{"formula": "MoPt2Si3", "sg": "Pmc21", "case": "+3% uniaxial strain along [100], other dimensions held", "xc": "PBEsol", "D(E) averaged from about 0.4 eV below to about 0.4 eV above E_F [states/eV per atom]": 0.217, "E(ε) − E(0) [meV/atom]": 12.80, "uniaxial tensile stress (negative in compression) [GPa]": 9.233}
{"formula": "BaF2", "sg": "Fm-3m, #225", "case": "keeping the SrF2 lattice", "xc": "PBE", "average high-frequency dielectric constant": 2.525, "orientationally averaged refractive index in the long-wavelength limit": 1.589, "birefringence n_∥ − n_⊥ relative to the optic axis": 0.000, "experiment": "unstrained BaF2 (fluorite, Fm-3m): electronic permittivity 2.15 (298 K); unstrained BaF2 (phase not stated): refractive index 1.475 (wavelength not clearly stated)"}
{"formula": "Cd2BaP2", "sg": "P-3m1, #164", "case": "biaxially strained by +1.6% in the (0001) plane", "xc": "PBE", "remark": "doubtful", "average high-frequency dielectric constant": 13.38, "orientationally averaged refractive index in the long-wavelength limit": 3.659}
{"formula": "ordered Sr0.5Ca0.5Te", "sg": "R-3m, #166", "xc": "PBE", "calculated E_gap [eV]": 1.68}
{"formula": "SnPdGd", "sg": "Pnma, #62", "xc": "PBE+U", "largest on-site spin moment [μB]": 6.930}
{"formula": "NaKH4N2", "sg": "Pm, #6", "case": "at p = 3 GPa", "xc": "PBE", "electron effective mass [m₀]": 0.41}
{"formula": "SnSi2O6", "sg": "C2, #5", "xc": "PBE", "mean atomic volume [Å³ per atom]": 14.9}
{"formula": "AlIn2YN4", "sg": "Pm, #6", "xc": "PET-OMAD-S (machine-learned potential)", "lowest optical phonon frequency at Γ (imaginary shown as negative) [cm⁻¹]": 83.87}
{"formula": "ordered Sn0.25Ge0.75S", "sg": "Cmmm, #65", "xc": "PBEsol", "mean atomic volume [Å³ per atom]": 20.2}
{"formula": "ordered Sc0.5In0.5N", "sg": "Pmn2_1, #31", "case": "uniaxially strained by +2.4% along [001]", "xc": "LDA", "mean atomic volume [Å³ per atom]": 14.6}
{"formula": "V3SnGe4", "sg": "P-43m, #215", "xc": "MACE-MPA-0 (machine-learned potential)", "lowest optical phonon frequency at Γ (imaginary shown as negative) [cm⁻¹]": -63.42}
{"formula": "NiSi2", "sg": "Fm-3m", "case": "+1.5% biaxial strain in the (001) plane", "xc": "LDA", "calculated E_gap [eV]": 0.00}
{"formula": "WTiLi2O6", "sg": "R3, #146", "xc": "MACE-MPA-0 (machine-learned potential)", "mean atomic volume [Å³ per atom]": 10.5}
{"formula": "ordered Ge0.1Si0.9", "sg": "I-4, #82", "xc": "HSE06@PBE", "calculated lowest direct bandgap [eV]": 1.848}
{"formula": "cubic perovskite RuSrO3", "xc": "PBE", "remark": "not the ground state", "lattice constant a [Å]": 3.974, "D_calc [g/cm3]": 6.263, "nearest-neighbor distance averaged over all atoms [Å]": 2.152, "experiment": "RuSrO3 (orthorhombic, Pnma): density 6.484 g/cm³"}
{"formula": "PtTeSe", "sg": "P3m1, #156", "xc": "PBEsol", "D(E) averaged from about 0.2 eV below to about 0.2 eV above E_F [states/eV per atom]": 0.342, "average v_F [10⁵ m/s]": 5.457}